DFT results

With transition-state theory on r2SCAN+rVV10 with PBEsol's prefactor, we obtain for a single Au atom adsorbed at the B step edge (triangular microfacet) of Pd(111) (remark: this method missed its lab check on barriers; the slab's magnetism may be an artefact; the prefactor is assumed, and may be tenfold off) an exchange rate per path for step descent at 25 °C of 1.2e+06 s⁻¹, an exchange rate per path for step descent at 100 °C of 2e+07 s⁻¹, an exchange rate per path for step descent at 250 °C of 4.7e+08 s⁻¹ and an exchange rate per path for step descent at 400 °C of 2.7e+09 s⁻¹.
With harmonic transition-state theory on optB88-vdW//rev-vdW-DF2, we obtain for dissociation of adsorbed HI into H* and I* on Mo(321) at an I precoverage of 6.3 nm⁻² (1.11 nm² of surface per periodic cell) (remark: the same calculation in rev-vdW-DF2 missed its lab check on clean surfaces' barriers) a 300 °C reverse rate constant per site at unit coverages, log10(k/s⁻¹) of -2.7.
Calculations on the reaction chd* → cyclo[CH2CHCHCHCHCH]* + H* on Ru(0001) precovered with 2.5 acac per nm² (1.59 nm² cell, acac: acetylacetonate, chd: 1,3-cyclohexadiene) with rev-vdW-DF2 (remark: this method missed its lab check on clean surfaces' barriers; any barrier to entering the layer is left out) yield an apparent activation energy relative to the gas-phase reactant of -1.36 eV.
Calculations on a native N interstitial paired with a Ge substitutional on Ga (N(i)–Ge(Ga)) in wurtzite gallium(III) nitride (M_tot = 2 μ_B at q = +2, M_tot = 1 μ_B at q = +1) with DFT-r2SCAN (remark: the pair isn't bound at some charges; the carrier changes its orbital on the way; from an extrapolated curve; such barriers missed their lab check, and real ones can be far lower) yield a classical barrier to electron trapping by the defect in charge state +2, from configuration-coordinate curves of 0.24 eV.
Calculations on the aqueous cleavage of the Ge-Ge bond of Ge(GeH3)(OH)2-GeH3 (a cluster model of germanium) by OH⁻ (4 further explicit waters, etchant at 1 mol/L, associative path) with r2SCAN-D4/SMD//B3LYP-D4 (remark: this method missed its lab check) yield a ΔG(separated reactants → product complex) at 25 °C of -4.2 kJ mol⁻¹.
With RPBE ΔSCF on r2SCAN+rVV10 geometries, we obtain for an I atom (bonded to Ti of the surface; one of 4 alike) of intact adsorbed SiI4 on pristine TiN(100) (surface coverage 0.86 nm⁻²) (remark: not checked against measurements; partly dissociated, with a bond stretched by over 18%; at best metastable, as a reacted form is lower) an I 3d5/2 binding energy shift relative to I bonded to Si in gas-phase SiI4 (work function of the adsorbate-free surface added) of -4.67 eV.
With HSE06 ΔSCF on r2SCAN+rVV10 geometries, we obtain for a surface Hf atom (bonded to 6 O and H, and to C of the adsorbate; 1.5 Å below the adsorbate-free surface's top heavy atom) beside intact adsorbed ZrCp(NMe2)3 on bare monoclinic HfO2(-111) (coverage 0.76 per nm²) (remark: its lab check passed, but had no case like this; less sure for a transition metal in a compound) a XPS chemical shift of Hf 4f7/2 from the substrate component of 0.06 eV.
With r2SCAN+rVV10, we obtain for initially bare α-quartz SiO2(0001), closed by siloxane bridges, after replacing 1.4 O per nm² by S (simulation cell with a 1.44 nm² cross-section parallel to the surface) a ΔV_vac relative to the unmodified surface, referenced to the bulk-like potential in the slab interior of -0.04 eV.
With r2SCAN+rVV10, we obtain for the reaction P=O + H2 → P(H)-OH of one molecule with one P=O bond in P2O5-SiO2 glass with an atomic ratio Si:P of 8:1 (model composition Si32P4O74) (at one 1.45 Å bond picked as typical, with the attacked P bonded to O at 1.45, O at 1.57, O at 1.58 and O at 1.58 Å, and the double bond's O to 1 P, with the molecule beside it, before it reacts) (remark: the glass is a bond-switching model) a d(P–O) between the attacked P and the double bond's O of 1.45 Å, an interatomic distance from the attacked P center to the attacking H of the reacting molecule of 4.60 Å, an interatomic distance between the reacting molecule's attacking H and the migrating H of 0.75 Å and a d(O_double bond–H_transferred) of 5.34 Å.
Calculations on migration of the Rh interstitial in Ta (tantalum metal) [#136] with PBEsol on r2SCAN geometries (remark: the same calculation in r2SCAN missed its lab check) yield a height of the highest saddle point above the substitutional configuration of the diffusing atom of 4.45 eV.
Calculations on the reaction Si-C + HCl → Si-Cl + H-C of one molecule with one Si-C bond in amorphous SiOC (9 at.% C, no H, modeled as Si42C10O64) (one site selected for low TS energy, d(Si–C) = 1.97 Å, attacked Si with 2 O and 2 C neighbors, leaving C with 4 Si, ∠Si–C–Si = 84°, 104°, 129° from the attacked bond) with r2SCAN+rVV10 (remark: this method missed its lab check on reaction energies; the glass is a bond-switching model) yield a reaction free energy (25 °C, 1 bar of each gas) of 0.87 eV, a reaction free energy (400 °C, 1 bar of each gas) of 1.49 eV and a reaction free energy (900 °C, 1 bar of each gas) of 2.29 eV.
With DFT-r2SCAN, we obtain for a Ga atom (bonded to 5 O; 2.58 Å from the defect) at an O vacancy holding two H (charge +2; as one H on metal and a hydroxyl; the missing O was bonded to 4 In; nearest metals In at 2.1 Å, In at 2.5 Å, In at 2.6 Å, In at 3.1 Å and In at 3.7 Å) in amorphous 3:1:1 indium-gallium-zinc oxide (remark: not checked against measurements; a learned potential made the glass; without the cell's charged background, about 0.2 eV higher per unit of positive charge; with the core hole its sign may differ) an initial-state Ga 1s core-level binding energy shift relative to the Ga average in the defect-free film of 0.06 eV and an initial-state chemical shift of the Ga 1s XPS binding energy from the same atom's defect-free value of -0.19 eV.
Calculations on an O vacancy with added N near the interface of amorphous ZrO2 on amorphous SiO2 (1.2 Å into the amorphous ZrO2 from interface 1) with DFT-HSE06 (remark: one site in one model; a metastable level; the defect moves or rebonds away from this site; includes a wider rearrangement of the stack; this method missed its lab check) yield a (+2/+1) charge transition level above the a-ZrO2 VBM of 2.52 eV and a (+1/0) charge transition level above the a-ZrO2 VBM of 2.31 eV.
With rev-vdW-DF2, we obtain for gaseous La(C9H15O2)3(phen) (C9H15O2 has SMILES CC(C)C(=O)C=C([O-])C(C)C) (from the crystalline phase in P21/c with Z_prim = 4, hypothetical structure borrowing the Dy analogue's packing) a permanent electric dipole moment (μ) of 6.51 D, a La-O bond length (avg.) of 2.452 Å and a La-N bond length (avg.) of 2.748 Å.
Calculations on a Ga atom (bonded to 5 O; 3.62 Å from the defect) at an O vacancy with one H 3.0 Å away (charge -1; as H on metal; the missing O was bonded to 3 Ga; the metals nearest to the vacant site are Ga at 1.0 Å, Ga at 1.8 Å, Ga at 2.5 Å, Ga at 3.0 Å and Ga at 3.2 Å) in non-crystalline Ga2O3 with DFT-r2SCAN (remark: such values missed their lab check; a learned potential made the glass; metals trap two of the electrons; includes a lasting rearrangement of the glass; the sign means little, as η is near 1) yield a ⁷¹Ga quadrupolar coupling constant C_Q of 12.4 MHz and an EFG tensor asymmetry of 0.92.
Calculations on an O atom (neighbours Ga at 1.81 Å (which has 4 O), Ga at 1.83 Å (4 O), In at 2.26 Å (3 O); 2.77 Å from the defect) at an O vacancy with one H 2.5 Å away (charge -1; as H on metal; the missing O was bonded to 4 In; the metals nearest to the vacant site are In at 1.9 Å, In at 2.0 Å, In at 2.5 Å, In at 2.7 Å and Ga at 3.6 Å) in low-density amorphous structure of InGaZnO4 at 5.53 grams per cubic centimetre with LAK ΔSCF on r2SCAN geometries (remark: not checked against measurements; a learned potential made the glass; metals trap two of the electrons, and in HSE06 such forms are almost never as stable as charge +1; includes a lasting rearrangement of the glass; without the cell's charged background, about 0.2 eV higher per unit of positive charge) yield an O 1s XPS binding energy shift vs. the mean over O atoms in the defect-free film of 0.14 eV.